As₂STe₂ (R3m) by revPBE+D3(BJ) (remark: without LO-TO splitting) => top zone-centre optical mode 238 1/cm
CdZnS₂ (P3m1) by PBEsol => lowest q = 0 optical phonon frequency ν_opt (minus sign if imaginary) 56.55 1/cm, relative permittivity εr (electronic contribution, averaged over directions) 6.189
SnGe (P6₃mc), -1.2% uniaxial strain parallel to [0001] by r2SCAN => electronic density of states near the Fermi level (within about 0.2 eV) 0.018 states/eV per atom, strain-induced change in total energy 1.546 meV/atom, uniaxial tensile stress (negative in compression) -1.421 GPa
Ti2SiGeN4O2 (P1), +1% biaxial strain in the (001) plane by PBE => hole conductivity effective mass (directional harmonic mean) 1.757 m_e
RbSn₂P₃O₁₂ (R3̄) by HSE06@PBE => calculated electronic band gap 5.71 eV
GeBi₂S₂Te₂ (I4̄m2), at 2 GPa by HSE06 (remark: doubtful: the step to a band edge, which was taken from another method's bands, may not hold here) => calculated electronic band gap 0.00 eV
Ge15Si (Pm), at 2 GPa by PBE (remark: doubtful: the gap is so narrow that the bands may be crossed or inverted) => calculated minimum direct energy gap 0.098 eV
Ti₃Cr₉Si₄ (Pm) by PBE => ΔHf -0.37 eV atom⁻¹